First-principles data

Compound, Symmetry, System, Theory, Remark, Result, experiment
tetragonal NaAlSi, "P4/nmm, #129", "(100) slab, 4.1 Å film", PET-MAD-S 1.6 (machine-learned potential), -, surface energy σ 0.69 J/m^2, -
Bi2Sb2SeTe5, Cm, -, GGA-PBEsol, -, smallest interatomic separation 2.770 Å, -
monoclinic Au4N3BrCl2, "C2, #5", -, GGA-PBE, -, enthalpy of formation 0.81 eV/atom, -
monoclinic LiCuO2, "C2/m, #12", -, r2SCAN+D3(BJ)-ATM, -, bulk modulus 96 GPa, -
orthorhombic In3NPAs, "Imm2, #44", "neutral oxygen in an interstitial position, 30-atom cell", r²SCAN, -, calculated HOMO-LUMO gap 0.036 eV, -
orthorhombic ZnAgZr4, "Cmmm, #65", -, PBE+D2, doubtful: it includes the strain energy of another functional's geometry, enthalpy of formation -0.13 eV/atom, -
TaNiB2, -, "(001)-oriented film, about 8 Å thick, with Pd for the outermost Ni", GGA-PBEsol, -, work function 5.14 eV, -
LaTeF, P4/nmm, "As substituting for Te, 1 in 8", DFT-LDA, "doubtful: the moment doesn't fit the electron count, so bands are partly filled on this k-mesh", total spin moment ms of the cell 0.555 Bohr magnetons; highest spin magnetic moment among all atomic sites 0.327 Bohr magnetons, -
orthorhombic CdHgZn2Se4, "Pmm2, #25", -, HSE, -, calculated bandgap 1.21 eV, -
TaW2, Fmmm, "(001) surface, 6.7 Å film", GGA-PBEsol, -, work function 4.94 eV, -
trigonal ZrSnS4, "P3m1, #156", "phosphorus substitutional on sulfur (site 4 of 4), 1 in 16", PBE+D3(BJ), -, lattice constant a 3.645 Å; lattice parameter c 11.61 Å; average distance from the dopant site to its 3 nearest neighbors 2.626 Å; atomic volume change ΔΩ/Ω0 -0.495 %, -
iron diantimonide (FeSb2), -, "(010)-oriented film, about 10 Å thick, with P for the outermost Sb", GGA-PBE, -, density of electronic states g(E) within roughly 0.2 eV on either side of the Fermi level 0.645 states/eV per atom; near-EF spin polarization -21.29 %; highest spin magnetic moment among all atomic sites 1.003 Bohr magnetons, -
Sb2Te3, Pnma, "neutral Te vacancy (site 3 of 3), 40-atom cell, Te-rich", MACE-MPA-0+D3(BJ) (machine-learned potential), -, ΔEf 1.09 eV, -
rhombohedral ZrSiC2, "R3m, #160", -, optB88-vdW, -, calculated bandgap 0.99 eV, -
monoclinic YSc4N5, "C2/m, #12", "(100) slab, 18.6 Å film", MACE-MPA-0 (machine-learned potential), -, surface energy σ 2.55 J/m^2, -
tetragonal Co2HfSi2, "I4/mmm, #139", "(100) slab, 5.6 Å film", WC, doubtful: it includes the strain energy of another functional's geometry, surface energy σ 2.95 J/m^2, -
hexagonal lead sulfide (PbS), "P63mc, #186", "(11-20) slab, 6.2 Å film", GGA-PBE, -, CBM depth below vacuum 3.86 eV, PbS (Fm-3m): electron affinity 4.6 eV (300 K)
trigonal PtNiAl3, "P3m1, #156", -, GGA-PBE, -, elastic constant C33 285.1 GPa; elastic constant C44 81.93 GPa; polycrystalline Poisson's ratio ν (Hill average) 0.266; vL (polycrystal) 5.770 km s⁻¹; polycrystalline shear wave velocity 3.259 km s⁻¹; θD from the mean sound velocity 436.2 K, -
monoclinic Co3Ni2Si10, "C2/m, #12", -, GGA-PBEsol, -, density of electronic states g(E) within roughly 0.4 eV on either side of the Fermi level 0.228 states/eV per atom, -
KMgAs, Pmmn, under -3% of biaxial strain in the (100) plane (on the ordered crystal's own axes), PBE0, -, calculated largest spacing between adjacent energy levels near the Fermi level 2.597 eV; calculated HOMO-LUMO gap 2.597 eV, -
rhombohedral B12AsP, "R3m, #160", -, PET-OMat-S (machine-learned potential), -, polycrystalline shear wave velocity 7.274 km s⁻¹; θD from the mean sound velocity 1143 K, -
orthorhombic TiTaSi4, "Amm2, #38", "neutral silicon vacancy (site 3 of 4), 30-atom cell, from the pure elements", DFT-LDA, doubtful: it includes the strain energy of another functional's geometry, ΔEf 0.72 eV, -
rhombohedral AuCu4, "R-3m, #166", "(10-11) slab, 6.9 Å film", r2SCAN+rVV10, -, density of electronic states g(E) within roughly 0.2 eV on either side of the Fermi level 0.297 states/eV per atom, -
WMoN2, P3m1, "S substituting for N (site 2 of 4), 1 in 16", GGA-PBE, -, density of electronic states g(E) within roughly 0.4 eV on either side of the Fermi level 0.430 states/eV per atom, -